At the DFT-PBE level, Fe3CoPt3Ni5 (Pmmm) (+2.25% shear strain between [001] and [100]) shows a density of states N(E) averaged over approximately EF ± 0.4 eV of 0.889 states/eV per atom, a spin polarisation near the Fermi level of -50.85 % and a largest local magnetic moment (spin contribution) of 2.969 Bohr magnetons.

According to DFT-PBEsol, W3Mo5N8 (P-3m1) has a density of states N(E) averaged over approximately EF ± 0.4 eV of 0.376 states/eV per atom.

At the DFT-PBEsol level, orthorhombic Bi2In3Sb (Pmm2, No. 25) ((001) biaxial strain, ε∥ = +2%, ε⊥ = 0) (remark: doubtful) shows a density of states N(E) averaged over approximately EF ± 0.4 eV of 0.322 states/eV per atom.

According to DFT (LDA), Mg2Mn2N (P4/mmm) has a density of states N(E) averaged over approximately EF ± 0.4 eV of 0.784 states/eV per atom and a largest local magnetic moment (spin contribution) of 2.959 Bohr magnetons.

At the DFT-PBEsol level, Fe2SnSi (P-6m2) (at 9 GPa) shows a density of states N(E) averaged over approximately EF ± 0.4 eV of 0.886 states/eV per atom, a spin polarisation near the Fermi level of -59.93 % and a largest local magnetic moment (spin contribution) of 1.094 Bohr magnetons.

According to WC, rhombohedral Al10CoMo (R-3, No. 148) (+0.8% isotropic strain within the (0001) plane) has a density of states N(E) averaged over approximately EF ± 0.4 eV of 0.475 states/eV per atom.

At the vdW-DF-cx level, Zr2VSnSe8 (P-3m1) shows a density of states N(E) averaged over approximately EF ± 0.4 eV of 0.339 states/eV per atom, a spin polarisation near the Fermi level of 55.93 % and a largest local magnetic moment (spin contribution) of 1.379 Bohr magnetons.

At the PBE+D3(BJ) level, trigonal Al3B5P8 (P3m1, No. 156) shows a density of states N(E) averaged over approximately EF ± 0.4 eV of 0.210 states/eV per atom.

According to DFT-r2SCAN, monoclinic Co4Ge3Ni4Si5 (Pm, No. 6) has a density of states N(E) averaged over approximately EF ± 0.4 eV of 0.344 states/eV per atom.

At the DFT (LDA) level, orthorhombic Mo2NbSe8W (Pmm2, No. 25) (-1.5% isotropic strain within the (010) plane) shows a density of states N(E) averaged over approximately EF ± 0.4 eV of 0.353 states/eV per atom.

According to DFT-PBE, trigonal MoN2W (P-3m1, No. 164) has a density of states N(E) averaged over approximately EF ± 0.4 eV of 0.464 states/eV per atom.

At the r2SCAN+rVV10 level, SnSTe (P3m1) (at 4 GPa) shows a density of states N(E) averaged over approximately EF ± 0.4 eV of 0.324 states/eV per atom.

According to DFT-r2SCAN, Pb3HfNb2O9 (Cmmm) (-1% biaxial strain in the (001) plane) has a density of states N(E) averaged over approximately EF ± 0.4 eV of 0.304 states/eV per atom, an E(ε) − E(0) of 3.410 meV atom⁻¹ and an average of the two in-plane principal stresses (tension taken as positive) of -4.031 GPa.

At the WC+SOC level, ZrWAlC (P-6m2) shows a density of states N(E) averaged over approximately EF ± 0.4 eV of 0.519 states/eV per atom.

According to PBE+D3(BJ), CdS (P-6m2) (remark: doubtful) has a density of states N(E) averaged over approximately EF ± 0.4 eV of 0.176 states/eV per atom.

At the DFT-PBE level, orthorhombic NiRu3Si8 (Cmmm, No. 65) shows a density of states N(E) averaged over approximately EF ± 0.4 eV of 0.465 states/eV per atom.